DFT results

| Formula | System | Method | Remark | Intrinsic coercive field from the maximum slope of the switching path, forward [MV/cm] | Intrinsic coercive field from max. dE/dP along the path, backward switching [MV/cm] |
|---|---|---|---|---|---|
| ZrO2 in the polar orthorhombic Pca2_1 structure with La replacing 3.12% and Gd replacing 3.12% of the cations, charge-balanced by vacancies on 1.56% of the O sites | zero stress, one Zr30LaGdO63 SQS supercell, coherent switching path through the t-phase | DFT-PBEsol | the same calculation in r2SCAN+rVV10 missed its lab check; real films switch at far lower fields | 7.6 | 5.2 |
| Hf0.5Zr0.5O2 (polar orthorhombic Pca2₁) doped with Ga on 6.25% of the cation sublattice and charge-balanced by vacancies on 1.56% of O sites | Hf15Zr15Ga2O63 SQS (one configuration), (001) film strained biaxially by -2%, collective polarization reversal, o-t-o path | DFT-r2SCAN | the same calculation in r2SCAN+rVV10 missed its lab check; real films switch at far lower fields | 8.1 | 5.4 |
| polar orthorhombic (Pca21) HfO2 with Al on 6.25% of the cation sites and compensating vacancies on 1.56% of the O sites | (001) film at -2% biaxial strain, one quasi-random Hf30Al2O63 cell, uniform polarization reversal through the tetragonal structure | r2SCAN+rVV10 | this method missed its lab check; real films switch at far lower fields | 11.6 | 10.0 |
| polar orthorhombic (Pca21) HfO2 with Gd on 3.12% of the cation sites and Ta on 3.12% of the cation sites | zero stress, one Hf30GdTaO64 SQS supercell, coherent switching path through the t-phase | DFT-r2SCAN | the same calculation in r2SCAN+rVV10 missed its lab check; real films switch at far lower fields | 19.9 | 16.2 |
| polar orthorhombic (Pca21) Hf0.5Zr0.5O2 with La on 6.25% of the cation sites and compensating vacancies on 1.56% of the O sites | (001) film at 0% biaxial strain, one quasi-random Hf15Zr15La2O63 cell, uniform polarization reversal with oxygen crossing the cation planes, through Pbcm | DFT (LDA) | the same calculation in r2SCAN+rVV10 missed its lab check; real films switch at far lower fields | 17.4 | 16.8 |
| HfO2 (polar orthorhombic Pca2₁) doped with Gd on 12.5% of the cation sublattice and charge-balanced by vacancies on 3.12% of O sites | fully relaxed at zero stress, one Hf28Gd4O62 special quasirandom structure, uniform switching path that exchanges the polar and spacer layers | DFT (LDA) | the same calculation in r2SCAN+rVV10 missed its lab check; real films switch at far lower fields | 8.4 | 2.2 |
| AlN (wurtzite), Mg content 16.7% and Si content 16.7% of cation sites | fully relaxed, one Al32Mg8Si8N48 SQS, uniform switching through the layered hexagonal (P6_3/mmc) structure | DFT-PBEsol | the same calculation in r2SCAN+rVV10 missed its lab check; real films switch at far lower fields | 28.6 | 29.0 |
| ZrO2 (polar orthorhombic Pca2₁) doped with Gd on 6.25% of the cation sublattice and charge-balanced by vacancies on 1.56% of O sites | (001) thin film, in-plane biaxial strain -3%, one Zr30Gd2O63 quasirandom supercell, homogeneous ferroelectric switching along the Pbcm path in which O²⁻ penetrates the cation planes | DFT-r2SCAN | the same calculation in r2SCAN+rVV10 missed its lab check; real films switch at far lower fields | 18.4 | 15.4 |
| B-doped wurtzite AlN (8.33% of cations replaced), dopants in full columns along [0001] | Al44B4N48 cell at zero stress, uniform ferroelectric switching through the h-BN-like structure | DFT (LDA) | the same calculation in r2SCAN+rVV10 missed its lab check; real films switch at far lower fields | 33.9 | 33.8 |
| polar orthorhombic Hf0.5Zr0.5O2 (space group Pca2₁) | (111) thin film, in-plane biaxial strain +1%, one Hf16Zr16O64 quasirandom supercell, homogeneous ferroelectric switching along the Pbcm path in which O²⁻ penetrates the cation planes | DFT-PBEsol | the same calculation in r2SCAN+rVV10 missed its lab check; real films switch at far lower fields | 16.4 | 16.5 |
| polar orthorhombic (Pca21) ZrO2 with Y on 6.25% of the cation sites, compensating vacancies on 1.56% of the O sites and uncompensated vacancies on 1.56% of the O sites | stress-free, one quasi-random Zr30Y2O62 cell, uniform polarization reversal through the tetragonal structure | DFT (LDA) | the same calculation in r2SCAN+rVV10 missed its lab check; real films switch at far lower fields | 10.6 | 8.2 |
| Hf0.5Zr0.5O2 (polar orthorhombic Pca2₁) doped with Gd on 6.25% of the cation sublattice and charge-balanced by vacancies on 1.56% of O sites | Hf15Zr15Gd2O63 SQS (one configuration), (111) film strained biaxially by 0%, collective polarization reversal, o-t-o path | DFT-PBEsol | the same calculation in r2SCAN+rVV10 missed its lab check; real films switch at far lower fields | 10.4 | 8.1 |
| polar orthorhombic (Pca21) HfO2 with La on 12.5% of the cation sites and Nb on 12.5% of the cation sites | zero stress, one Hf24La4Nb4O64 SQS supercell, coherent switching path through the t-phase | DFT-PBEsol | the same calculation in r2SCAN+rVV10 missed its lab check; real films switch at far lower fields | 9.0 | 9.1 |
| Be-substituted wurtzite ZnO (33.3% cation-site substitution) | fully relaxed, one Zn32Be16O48 SQS, uniform switching through the layered hexagonal (P6_3/mmc) structure | DFT-r2SCAN | the same calculation in r2SCAN+rVV10 missed its lab check; real films switch at far lower fields | 27.2 | 28.1 |
| wurtzite Ga0.75Sc0.25N with Gd on 8.33% of the cation sites | stress-free, one quasi-random Ga32Sc12Gd4N48 cell, uniform polarization reversal through the layered hexagonal structure | DFT-r2SCAN | the same calculation in r2SCAN+rVV10 missed its lab check; real films switch at far lower fields | 22.9 | 22.4 |
| wurtzite Al0.75Sc0.25N with Y on 16.7% of the cation sites | (0001) film at -1% biaxial strain, one quasi-random Al28Sc12Y8N48 cell, uniform polarization reversal through the layered hexagonal structure | r2SCAN+rVV10 | this method missed its lab check; real films switch at far lower fields | 25.0 | 26.2 |
| HfO2 (polar orthorhombic Pca2₁) doped with Ca on 3.12% of the cation sublattice and charge-balanced by vacancies on 1.56% of O sites | (111) film, +2% biaxial strain, Hf31CaO63 SQS cell, homogeneous polarization switching with polar and spacer layers interchanged | r2SCAN+rVV10 | this method missed its lab check; another path to the same state is lower; real films switch at far lower fields | 14.0 | 12.9 |
| ZrO2 (polar orthorhombic Pca2₁) doped with Mg on 3.12% of the cation sublattice and charge-balanced by vacancies on 1.56% of O sites | (111) film, +2% biaxial strain, Zr31MgO63 SQS cell, homogeneous polarization switching with polar and spacer layers interchanged | r2SCAN+rVV10 | this method missed its lab check; real films switch at far lower fields | 6.3 | 5.3 |
| polar orthorhombic (Pca21) HfO2 with 12.5% Ce on the cation sites, the dopants filling adjacent cation planes in turn, normal to the a axis | zero stress, Hf28Ce4O64 supercell, homogeneous switching via Pbcm with O atoms crossing the cation planes | DFT (LDA) | the same calculation in r2SCAN+rVV10 missed its lab check; real films switch at far lower fields | 16.3 | 16.3 |
| HfO2 (polar orthorhombic Pca2₁) doped with Lu on 6.25% of the cation sublattice and charge-balanced by vacancies on 1.56% of O sites | 0 GPa, one Hf30Lu2O63 quasirandom supercell, spatially uniform +P to −P switching, cross-plane oxygen motion through Pbcm | DFT-PBEsol | the same calculation in r2SCAN+rVV10 missed its lab check; real films switch at far lower fields | 19.0 | 18.4 |
| wurtzite AlN with O on 12.5% of the anion sites and compensating vacancies on 4.17% of the cation sites | stress-free, Al46N42O6 cell, uniform polarization reversal through the layered hexagonal structure | DFT-r2SCAN | the same calculation in r2SCAN+rVV10 missed its lab check; real films switch at far lower fields | 30.2 | 30.1 |
| polar orthorhombic (Pca21) Hf0.5Zr0.5O2 with Ga on 12.5% of the cation sites and Nb on 12.5% of the cation sites | zero stress, one Hf12Zr12Ga4Nb4O64 SQS supercell, coherent switching path through the t-phase | DFT (LDA) | the same calculation in r2SCAN+rVV10 missed its lab check; the tetragonal structure is distorted; real films switch at far lower fields | 6.8 | 10.2 |
| HfO2 (polar orthorhombic Pca2₁) doped with Sc on 12.5% of the cation sublattice and charge-balanced by vacancies on 3.12% of O sites | 0 GPa, one Hf28Sc4O62 quasirandom supercell, spatially uniform +P to −P switching, cross-plane oxygen motion through Pbcm | DFT-r2SCAN | the same calculation in r2SCAN+rVV10 missed its lab check; real films switch at far lower fields | 17.5 | 17.7 |
| polar orthorhombic (Pca21) Hf0.5Zr0.5O2 with S on 3.12% of the anion sites | zero stress, one Hf16Zr16O62S2 SQS supercell, coherent switching path through the t-phase | r2SCAN+rVV10 | this method missed its lab check; the tetragonal structure is distorted; real films switch at far lower fields | 16.1 | 17.1 |